At the DFT-PBEsol level, S substituting for Co at the coincidence interface of Si-terminated CoSi2(111) with Si-terminated 3C-SiC(111) (areal solute density 1/1.10 nm⁻², commensurate 9:13 surface cells, θ = 13.9°, ε(SiC) = 1.5%, 1.5%) (remark: the same calculation in r2SCAN missed its lab check; an idealized interface, with no sites tried inside the SiC) shows a free-surface minus interface segregation energy per solute atom (Rice-Wang, negative = embrittling), with the solute on the CoSi2 fracture surface of -1.61 eV.
According to RPBE, Mn at the (11-21)[1-100] symmetric tilt grain boundary in hcp Ru (one solute atom per 0.84 nm²) (remark: only its sign in r2SCAN was checked against measurements) has a solute-induced change in the work of separation per solute atom in the Rice-Wang model, lowest-energy site on either fracture surface (negative = embrittling) of -0.50 eV.
According to DFT (r2SCAN), the O interstitial at the coincidence-lattice interface between NiAl(110) and Ru(0001) (one solute atom per 0.93 nm², with Ru strained -0.2% and -2.2% to fit a 8:15 surface-cell match at 30° rotation) (remark: this method missed its lab check; an idealized interface, with no sites tried inside the Ru; the conductor would break within itself first) has a solute-induced change in the work of separation per solute atom in the Rice-Wang model, solute on the Ru side after fracture (negative = embrittling) of -1.76 eV and a W_sep(segregated) − W_sep(clean), solute on the Ru free surface of -0.30 J m⁻².
According to DFT-PBEsol, magnesium solute at the Σ9 (221)[1-10] coincidence-site-lattice symmetric tilt boundary in bcc molybdenum (0.89 nm² per solute atom) (remark: only its sign in r2SCAN was checked against measurements) has a solute-induced change in the work of separation per solute atom in the Rice-Wang model, lowest-energy site on either fracture surface (negative = embrittling) of -1.32 eV.
According to RPBE, Sn at the coincidence interface of Al(111) with Al2-terminated α-Al2O3(0001) (areal solute density 1/0.83 nm⁻², commensurate 3:1 surface cells, θ = 30°, ε(Al2O3) = 2.8%, 2.8%) (remark: the same calculation in r2SCAN missed its lab check; an idealized interface, with no sites tried inside the Al2O3; the interface's composition is only metastable; the fracture surfaces are metastable; the host has moments that may be an artifact; the conductor would break within itself first) has a free-surface minus interface segregation energy per solute atom (Rice-Wang, negative = embrittling), with the solute on the Al2O3 fracture surface of -1.18 eV.
According to DFT-PBEsol, C_Si substitutional defect at the coincidence-site interface of B20-type CoSi(001) and Ti-terminated TiN(111) (areal solute density 1/1.15 nm⁻², commensurate 6:15 surface cells, θ = 0°, ε(TiN) = 1.5%, -2.4%) (remark: the same calculation in r2SCAN missed its lab check; an idealized interface, with no sites tried inside the TiN; the interface was relaxed in a higher electronic state; the conductor would break within itself first) has a free-surface minus interface segregation energy per solute atom (Rice-Wang, negative = embrittling), with the solute on the TiN fracture surface of 1.15 eV.
At the DFT-PBEsol level, Cl at the Rh(111)/β-Si3N4(0001) coincidence interface (areal solute density 1/1.56 nm⁻², commensurate 25:3 surface cells, θ = 30°, ε(Si3N4) = 2%, 2%) (remark: the same calculation in r2SCAN missed its lab check; an idealized interface, with no sites tried inside the Si3N4) shows a solute-induced change in the work of separation per solute atom in the Rice-Wang model, solute on the Rh side after fracture (negative = embrittling) of -2.68 eV.
At the DFT-PBEsol level, interstitial nitrogen at the Σ = 9 (221)[1-10] symmetrical tilt grain boundary in NiAl with the CsCl structure (0.74 nm² per solute atom) (remark: not checked against measurements; the cut leaves faces that lie above the crystal's plain ones) shows a Rice-Wang change in work of separation per solute atom, solute left in its as-cleaved position (negative if embrittling) of -0.07 eV.